## Cd₂Hg₂SSe₂Te [P1]
DFT (r2SCAN) results
remark: doubtful: the gap is so narrow that the bands may be inverted
hole effective mass (harmonic mean over directions): 0.093 mₑ

## Cs2TeF4Br2 [I4/mmm]
hybrid DFT (HSE06) results
Voigt–Reuss–Hill shear modulus: 3.35 GPa
VRH Young's modulus: 9.13 GPa
elastic modulus C11: 19.41 GPa
elastic modulus C12: 6.65 GPa
elastic modulus C13: 7.86 GPa
elastic modulus C33: 17.08 GPa

## Li₄PbRh₄Si₃ [I4mm]
PET-MAD-S 1.6 (machine-learned potential) results
elastic modulus C44: 16.07 GPa
Voigt-Reuss-Hill Poisson ratio ν_VRH: 0.268

## AlBa₄Mg [P4/mmm]
DFT-PBEsol results
density of states within about 0.2 eV of the Fermi energy: 0.897 states/eV per atom
Voigt–Reuss–Hill shear modulus: 10.39 GPa
VRH Young's modulus: 24.96 GPa
elastic modulus C11: 28.44 GPa
elastic modulus C12: 9.01 GPa
elastic modulus C13: 9.01 GPa

## C₂F₄GaLu₃ [Cm]
optB88-vdW results
electron effective mass: 1.08 mₑ

## Li₂Na₂S₃SeZr [P1]
SCAN results
remark: doubtful: it includes the strain energy of another functional's geometry
enthalpy of formation: -1.43 eV/atom

## LiNbF6 [Fm-3m]
hybrid DFT (HSE06) results
calculated band-gap energy: 7.54 eV

## AlCo₃Zr₂ [R3̄m]
DFT-PBEsol results
bulk elastic modulus: 179 GPa

## O₆Ta₂Zn [Imm2]
hybrid DFT (HSE06) results
calculated smallest direct gap: 4.533 eV
experiment: O6Ta2Zn (Pbcn): band gap 4.36 eV

## AgCu8 [I4/mmm]
hybrid DFT (HSE06) results
calculated band-gap energy: 0.00 eV

## AgSn₃ [R3̄m]
r2SCAN+D3(BJ)-ATM results
density of states within about 0.2 eV of the Fermi energy: 0.480 states/eV per atom
avg. Fermi velocity v_F: 10.80 10⁵ m/s

## CdHg₄Se₃Te₂ [Imm2], (001) in-plane biaxial strain of -0.8%
PET-OMat-S (machine-learned potential) results
lowest Γ-point phonon frequency excluding acoustic modes (imaginary reported as negative): 18.30 cm^-1

## As₄Be₂SiSn [I4̄], (110) in-plane biaxial strain of +0.8%
PET-OMat-S (machine-learned potential) results
atomic volume: 21.3 A^3/atom

## Ba₃Hf₄O₁₂Sr [Amm2]
HSE12 results
calculated smallest direct gap: 5.904 eV

## Al₂Cu₃Ge [R3̄m]
PET-OMat-S (machine-learned potential) results
remark: without LO-TO splitting
highest Γ-point phonon frequency: 331 cm^-1

## CeCo₂MgP₂ [P3̄m1]
SevenNet-l3i5 (machine-learned potential) results
lowest Γ-point phonon frequency excluding acoustic modes (imaginary reported as negative): 99.04 cm^-1

## ordered Sn₀.₈Ge₀.₂ [I4/m]
DFT-PBEsol results
atomic volume: 24.4 A^3/atom

## NbS₄Te₂W₂ [Cm], P = 4.5 GPa
optB88-vdW results
atomic volume: 19.9 A^3/atom

## BrF₃PdRb₂ [Amm2]
DD-RSH-CAM results
calculated band-gap energy: 6.09 eV

## Ti2Pd2Cu2InAl [P-4m2]
hybrid DFT (HSE06) results
calculated band-gap energy: 0.00 eV

## AlInN₄Sc₂ [R3̄m]
DFT-PBEsol results
remark: without LO-TO splitting
highest Γ-point phonon frequency: 672 cm^-1

## AsBiSe [C2/m]
BEEF-vdW results
remark: without LO-TO splitting
highest Γ-point phonon frequency: 214 cm^-1

## F₆IRb [R3̄m]
TM results
hole effective mass (harmonic mean over directions): 2.808 mₑ

## RbK2TlBr4 [P2/m]
hybrid DFT (HSE06) results
lowest Γ-point phonon frequency excluding acoustic modes (imaginary reported as negative): 30.35 cm^-1

## AgAl₂CuTe₄ [I4̄], ε_biax = +3% in the (100) plane, all other strains zero
evGW0@r2SCAN results
calculated band-gap energy: 1.77 eV

## GaP₂ [Pa3̄]
DFT (r2SCAN) results
atomic volume: 17.9 A^3/atom

## GeSi₃TaW [P4mm], ε_biax = +1.6% in the (100) plane, all other strains zero
DFT-PBEsol results
remark: without LO-TO splitting
highest Γ-point phonon frequency: 363 cm^-1

## HfPd₂Pt [P4/mmm]
hybrid DFT (HSE06) results
calculated band-gap energy: 0.00 eV

## CuCrSe2 [R3m], at 15 GPa
DFT-PBEsol results
remark: without LO-TO splitting
highest Γ-point phonon frequency: 337 cm^-1

## CaLi₂Na₂P₂ [R3̄m]
AK13 results
electron effective mass: 0.66 mₑ

## Al₂BiP [I4̄2d]
PET-MAD-S 1.6 (machine-learned potential) results
Voigt–Reuss–Hill shear modulus: 33.63 GPa
VRH Young's modulus: 84.94 GPa
elastic modulus C11: 91.07 GPa
elastic modulus C12: 44.35 GPa
elastic modulus C13: 44.65 GPa
elastic modulus C33: 88.21 GPa

## AgBr₃Mg [R3̄], at the lattice parameters of MgAgCl₃
DFT-PBEsol results
calculated smallest direct gap: 2.909 eV